Simulation summary

Compound	Space group	System	Theory	Result
Ba4Sr2Ca3	C2/m	-	r2SCAN+rVV10	ΔH_f 0.03 eV/atom
(100)-oriented Co₂Fe₈Si surface	C2/m	20.6 Å film	r²SCAN	E_vac − E_F 4.39 eV